Computed values

* m-HfO2, S-Ti pair (SO–TiHf), in its lowest form at each charge: HSE (remark: the supercell may bias an open shell's anisotropy; not checked against measurements) change in formation energy at a hydrostatic volume change of -1.5% (charge -1, Fermi level at the valence band top) 128 meV, change in formation energy at a hydrostatic volume change of +1.5% (charge -1, Fermi level at the valence band top) -135 meV, change in formation energy at -2% biaxial strain in the (001) plane (charge -1, Fermi level at the valence band top) 439 meV, change in formation energy at +2% biaxial strain in the (001) plane (charge -1, Fermi level at the valence band top) -413 meV, change in formation energy at -1% strain under uniaxial stress along [100] (charge -1, Fermi level at the valence band top) 55 meV, change in formation energy at +1% strain under uniaxial stress along [100] (charge -1, Fermi level at the valence band top) -58 meV
* wurtzite GaN in #186, F-Mn pair (FN–MnGa), charge +1, spin 5/2, about Cs symmetry, nucleus: Ga with 4 N at 1.92 to 1.96 Å, 3.08 Å from the atom with the most spin, mean of 2 alike: DD-PBE0 on HSE06 geometries (remark: the isotropic part lacks core polarization) isotropic ⁶⁹Ga hyperfine coupling a 6.59 MHz, axial ⁶⁹Ga hyperfine coupling b (A∥ = a + 2b) 0.68 MHz
* (110) facet of MgF2, ligand transfer F* + SOCl2 → Cl* + SOFCl, which hands Cl to a top Mg atom (originally bonded to 5 F), 1.58 nm² cell: transition-state theory on ωB97M-V//r²SCAN+rVV10 (remark: r2SCAN+rVV10 missed its lab check on barriers; a lower path may exist; the products lie above the transition state) log10 of the rate of crossing the barrier in s⁻¹ (from the gas at 1 Torr, per free site, 250 °C) -0.4, log10 of the rate of crossing the barrier in s⁻¹ (from the gas at 1 Torr, per free site, 350 °C) -0.2, log10 of the rate constant of crossing the barrier in s⁻¹ (from the adsorbed state, 150 °C) -1.2, log10 of the rate constant of crossing the barrier in s⁻¹ (from the adsorbed state, 250 °C) 1.5, log10 of the rate constant of crossing the barrier in s⁻¹ (from the adsorbed state, 350 °C) 3.3
* interstitial C near the interface of Al2O3 on 4H-SiC(0001), 1.1 Å into the amorphous Al2O3 from interface 1, the Si face, (0001), of 4H-SiC against Al2O3, bonded to 1 Al + 2 O at charge +2, bonded to 3 Al + 1 O at charge -2: HSE (remark: one site in one model; includes a wider rearrangement of the stack; the defect moves or rebonds away from this site; not converged with the cell's size; its depth differs with its charge; this method missed its lab check) transition level above valence band of 4H-SiC (0/-2) 2.22 eV, transition level below conduction band of 4H-SiC (0/-2) 0.92 eV, transition level above valence band of amorphous Al2O3 (0/-2) 3.93 eV, transition level below conduction band of amorphous Al2O3 (0/-2) 1.51 eV
* outward C diffusion at stepped Rh(211), 1.4 C atoms/nm², from its most stable site 2.15 to 4.3 Å deep to that up to 2.15 Å deep: rev-vdW-DF2 + harmonic transition-state theory (remark: this method missed its lab check) log10 of the rate constant in s⁻¹ (200 °C) -4.3, log10 of the rate constant in s⁻¹ (300 °C) -1.3, log10 of the rate constant in s⁻¹ (400 °C) 0.8
* amorphous In-Ga-Zn-O (In:Ga:Zn = 1:4:1), O atom (of a hydroxyl; neighbours Ga at 1.87 Å (which has 5 O), Ga at 1.98 Å (5 O); H at 0.964 Å; 0.96 Å from the defect) at interstitial H (charge +1; as a hydroxyl; nearest metals Ga at 2.5 Å, Ga at 2.5 Å, Ga at 2.8 Å, Ga at 2.8 Å and In at 3.0 Å): r²SCAN (remark: not checked against measurements; a learned potential made the glass; without the cell's charged background, about 0.2 eV higher per unit of positive charge; with the core hole its sign may differ) initial-state O 1s binding-energy shift (relative to its element's mean in the defect-free film) 0.61 eV, initial-state O 1s binding-energy shift (relative to the same atom without the defect) 1.03 eV
* ZnInGaO4 in #160, Zr incorporated on the Zn sublattice (ZrZn), ordered model, charge +2, no free-carrier scattering, 1e20 defects/cm³: r²SCAN + T-matrix and Boltzmann transport (remark: this method missed its lab check on dopants that give free carriers; the defect's scattering is probably a little low; the real, disordered material conducts heat much less well) lattice thermal conductivity at 300 K (along c) 15.8 W/(m K)
* aqueous conversion of [In(C3H4N2)3(H2O)3]³⁺ (octahedral, singlet, ligand bound by 3 ring N, protonated at ring N ×3) to [In(C3H4N2)3(H2O)4]³⁺ (pentagonal bipyramidal, singlet, ligand bound by 3 ring N, protonated at ring N ×3), balanced by liquid water; ligand, in any protonation state: imidazole: PBE0-D3(BJ)/SMD//B3LYP-D4 with no outer waters (remark: not checked against measurements) standard Gibbs energy change at 25 °C 25.1 kJ/mol
* unsupported (100) nanosheet comprising 6 cationic layers of orthorhombic Pca21-ZrO2, polar axis c, with 2 × (O replaced by 2 F) on each face per 26 Å² cell: one-shot HSE06 on r²SCAN+rVV10 orbitals and geometries (remark: not checked against measurements; the bare film is only metastable) energy change from the bare film (per O replaced by 2 F, taking up HF and giving off H2O, negative if favorable) -1.985 eV, change in ionisation energy from the bare film (from the bulk band edge, mean of both faces) 1.59 eV
* amorphous indium-zinc oxide (1:5 In:Zn), O atom (bonded to 1 In and 3 Zn at 1.95 to 2.25 Å), defect-free, quenched sample 3: r²SCAN with semicore states (remark: such values missed their lab check; a learned potential made the glass) quadrupole coupling C_Q of ¹⁷O 3.74 MHz
* hydroxylated bixbyite In2O3(111) with 3.4 bridging OH/nm², reaction O-H* + Ta(NMe2)5 → O-Ta(NMe2)4* + HNMe2 (first ligand exchange), 1.78 nm² cell: r²SCAN+rVV10 (remark: this method missed its lab check on barriers; a barrierless path may exist) activation barrier (from the adsorbed state) 0.17 eV, transition-state energy (relative to the separated reactants) -1.24 eV
* diamond (C), Mn substitutional, charge +1, spin 1, about C3v symmetry, nucleus: C with 3 C at 1.51 Å and 1 Mn at 1.77 Å, 1.77 Å from the atom with the most spin, mean of 4 alike: r²SCAN on HSE06 geometries net spin on the atom (in its Voronoi cell) -0.045 electrons
* H-terminated Si0.5Ge0.5(100)-(2×1), one H per dimer atom, with added O at 3.3 nm⁻², recoil ejection of O from the surface, kick along the outward normal to the O atom, which has 2 O-Si bonds to the surface and lies 1.36 Å below the highest atom, 1.22 nm² cell at 0 K: r²SCAN molecular dynamics (remark: not checked against measurements; from the kinematics of one elastic head-on hit from behind, so not a sputtering threshold) minimum He ion energy to give the threshold recoil 18.8 eV, minimum Ne ion energy to give the threshold recoil 12.2 eV, minimum Ar ion energy to give the threshold recoil 14.7 eV, minimum Kr ion energy to give the threshold recoil 22.3 eV, minimum Xe ion energy to give the threshold recoil 31.1 eV, minimum electron energy to give the threshold recoil 81.3 keV
* Ru(10-10) with 1.1×10¹⁴ Cl/cm² on its terrace, etch step *RuOCl + *Cl → RuOCl2(g) (the Ru is an adatom, and takes Cl from the terrace), 0.92 nm² cell: r²SCAN+rVV10 (remark: r2SCAN+rVV10's magnetism here may be an artefact) Bader charge of the reacting Cl atom at the transition state -0.51 e
* polar orthorhombic (Pca21) HfO2 with Gd on 6.25% of the cation sites and compensating vacancies on 1.56% of the O sites, (111) film at 0% biaxial strain, one quasi-random Hf30Gd2O63 cell, uniform polarization reversal with the polar and spacer layers swapping roles: GGA-PBEsol (remark: the same calculation in r2SCAN+rVV10 missed its lab check; real films switch at far lower fields) intrinsic coercive field from the path's steepest slope (forward) 13.9 MV/cm, intrinsic coercive field from the path's steepest slope (backward) 10.0 MV/cm
* all-amorphous HfO2-on-In2O3 stack, Hf atom (bonded to 5 O at 1.89 to 2.17 Å; 3.2 Å from the defect's centre; 2.2 Å into the amorphous HfO2 from the interface) at an O vacancy with 2 La in place of 2 Hf beside it (charge +2; 1.5 Å into the amorphous HfO2 from the interface) in a stack: PBEsol ΔSCF on HSE06 geometries (remark: atoms' shifts narrowly missed their lab check; one small model of the interface; includes a wider rearrangement of the stack; the frozen core made Hf's shifts 21% too large in test molecules) core-level Hf 4f binding-energy shift (relative to the mean line inside the amorphous HfO2 without the defect) -0.02 eV, initial-state part of the Hf 4f shift (relative to the mean line inside the amorphous HfO2 without the defect) -0.03 eV, final-state (screening) part of the Hf 4f shift (relative to the mean line inside the amorphous HfO2 without the defect) 0.01 eV
* bare Ge(111), with adatoms and rest atoms (2×2), etch step Cl2(g) → 2 Cl (each on 1 Ge) (Cl2 breaking its Cl-Cl bond), 1.66 nm² cell: rev-vdW-DF2//r²SCAN+rVV10 (remark: not checked against measurements) reaction energy (from the separated reactants to the product) -3.65 eV
* α-cristobalite SiO2(101) surface with 4.9 single silanol groups per nm², band of the Ru-O stretch of OH bonded to Ru (mixed with the skeletal bend at C bonded to O and Ru; skeletal bend at Ru bonded to two C and three O; one mode per cell) at the reacting site after the step O-Ru(C5H5)(CO)2* + H2O → O-Ru(OH)(CO)2* + CpH (earlier: RuCpEt(CO)2 binds at O-H and loses Et as C2H6), 1.6 nm² cell: r²SCAN+rVV10 (remark: the product may have lower forms; less sure, as it couples to atoms that were held) share of the named motion in the band 54 %
* [Mg(C5H7O2)(OH)(H2O)3] in water, octahedral, singlet, ligand bound by 2 carbonyl O; ligand, in any protonation state: acetylacetonate: ωB97M-V/SMD//B3LYP-D4 with 12 explicit outer waters total intrinsic atomic orbital charge on the outer waters -0.13 e
* interstitial H near the HfO2/InP(001) interface, the InP being In-terminated, 6.2 Å into the InP from interface 2, the lower cation-terminated (001) face of InP against HfO2, bonded to 1 P at charge +1, bonded to 1 In at charge -1: HISS (remark: one site in one model; shallow levels aren't counted; its depth differs with its charge) stable charge with the Fermi level at the VBM of InP 1 e, stable charge with the Fermi level at the CBM of InP -1 e
* gaseous NFCl2, name: dichlorofluoroamine: binary-encounter-Bethe (BEB) theory on G0W0 levels//ωB97X-D3(BJ) (remark: this method missed its lab check) peak total electron-impact ionization cross section 9.19 Å²
* In6/Ir(111), lowest form found, unreacted with the surface: RPBE (remark: the same calculation in r2SCAN+rVV10 missed its lab check; a larger cell may hold a lower, longer shape) binding energy per atom against isolated adatoms (positive if bound) -0.02 eV, energy to detach one atom as an isolated adatom -0.06 eV, binding energy per atom against free atoms (positive if bound) 2.79 eV, energy to split into adsorbed clusters of 4 and 2 atoms -0.08 eV, energy to split into adsorbed clusters of 3 and 3 atoms -0.12 eV
* 4H-SiC, Mn incorporated on the Si sublattice (MnSi), 4H polytype, quasi-cubic (k) Si site, charge +1, 2 unpaired electrons: HSE06 (partly with r²SCAN force constants) + T-matrix (remark: not checked against measurements; the defect's scattering is probably a little low; a charged defect's resonance can depend on the cell's size; leaves out scattering by the defect's spin or reorientation; from a small supercell, whose images affect the defect strongly) lowest resonant phonon-scattering frequency (sharp or broad, from the scattering phase shifts) 6.3 THz
* (0001) surface of β-Si3N4 terminated by F (6.0 nm⁻²) and NH (6.0 nm⁻²), etch step (*N)2SiF2 + H2O(g) → (*N)SiF2(OH) + *NH (H2O breaking the Si-N back bond; once the site has reacted with 1 HF; the site also has a dative bond to *NH2), 1.50 nm² cell: r²SCAN+rVV10 (remark: other bonds change too) length of the new Si-O bond in the product 1.60 Å, length of the new N-H bond in the product 1.02 Å